First-principles data

## clean, distorted cubic TaN(100) surface, surface N atom (bonded to 4 Ta, and to Si of the adsorbate; 0.3 Å above the adsorbate-free surface's top heavy atom) beside reacted SiCl4 (split into Si (on N) and 4 × Cl (on Ta)), at a coverage of 0.65/nm²
r2SCAN+rVV10 results
remark: the thin slab distorts; the surface is metastable, as it has a lower form; other products may be lower
minimum bond distance r_min(N–Ta): 2.24 Å
distance from N to its farthest bonded Ta neighbor: 2.25 Å
r(N_surf–Si_ads): 1.85 Å

## a-InGaZnO4 obtained at a quenching rate of 3 K ps⁻¹, O atom (neighbours Ga at 1.83 Å (which has 4 O), Ga at 1.87 Å (5 O), In at 2.22 Å (5 O); 3.32 Å from the defect) at an O vacancy (charge 0; the missing O was bonded to 2 In and 1 Zn; nearest metals In at 1.8 Å, In at 1.9 Å, Zn at 2.0 Å, Ga at 3.0 Å and Zn at 3.4 Å)
r2SCAN with a full core hole results
remark: such values missed their lab check; a learned potential made the glass
O K-edge absorption onset shift relative to the same atom without the defect: -0.72 eV
centre-of-gravity shift of the O K-edge absorption spectrum with respect to the same atom in the defect-free cell: 0.19 eV

## aqueous-phase silicon–nitrogen bond hydrolysis assisted by H3PO4 in silicon nitride modeled as the Si(NH2)F2-NH2 cluster, 3 additional explicit water molecules, 1 M etchant, associative mechanism
LC-ωPBE-D3(BJ)/SMD//B3LYP-D4 results
remark: this method missed its lab check
G(INT3, adduct) − G(separated reactants) at 25 °C: -87.1 kJ/mol
Gibbs free energy change from the separated reactants to the fourth intermediate (an adduct) at 25 °C: -99.3 kJ/mol
free energy of TS5 (Si-O bond breaking) at 25 °C with respect to the separated reactants: -36.8 kJ/mol
G_rel of the 5th intermediate (adduct, T = 25 °C, referenced to separated reactants): -57.2 kJ/mol
Gibbs energy of the sixth transition state relative to the separated reactants (Si-O forms and H transfer, 25 °C): -35.7 kJ/mol
Gibbs free energy of intermediate 6 (adduct) relative to the separated reactants at 25 °C: -90.6 kJ/mol

## reaction Ir(hfac)(CO)2* → Ir(hfac)(CO)* + CO* on Ir(211), hfac: hexafluoroacetylacetonate
optB88-vdW//rev-vdW-DF2 results
remark: the same calculation in rev-vdW-DF2 missed its lab check
transition-state energy relative to the adsorbed reactant: 0.01 eV
E_TS − E(gas-phase reactant): -4.11 eV

## nitrogen substituting for oxygen in amorphous indium zinc oxide with In:Zn = 1:3, E_F at the CBM, chemical potentials referenced to ½N2 and ½O2
hybrid DFT (HSE06) results
remark: a learned potential made the glass; not checked against measurements, and a related check on crystals missed; a single hole may be bound too weakly
std. dev. of formation energy over sites, q = 0: 0.17 eV

## wurtzite ZnO with 8.33% Sr on the cation sublattice, zero pressure, one Zn44Sr4O48 SQS, single-domain state
DFT (PBEsol) results
remark: the same calculation in r2SCAN+rVV10 missed its lab check
piezoelectric coefficient d33: 15.0 pm/V
piezoelectric coefficient d31: -7.3 pm/V
piezoelectric coefficient d15: -14.2 pm/V
d33,f with in-plane substrate clamping, along c: 6.91 pm/V

## gas-phase abstraction Co(tmeda)Cl2 + CH3 → Co(tmeda)Cl + CH3Cl, tmeda: tetramethylethylenediamine
ωB97X-D3(BJ) results
q_Hirshfeld(Co) in product 1: -0.02 e
r_C–Cl (new bond in product 2): 1.77 Å
BO_Mayer(C–Cl) of the new bond in product 2: 0.97
Hirshfeld atomic charge of C in the second reaction product: -0.08 e

## amorphous In-Ga-Zn oxide (In:Ga:Zn = 3:1:2), O atom (bonded to 1 In, 1 Ga and 1 Zn at 1.82 to 2.25 Å), defect-free, quenched sample 4
DFT (r2SCAN) results
remark: such values missed their lab check; a learned potential made the glass
C_Q(¹⁷O): 5.18 MHz
electric field gradient asymmetry parameter: 0.45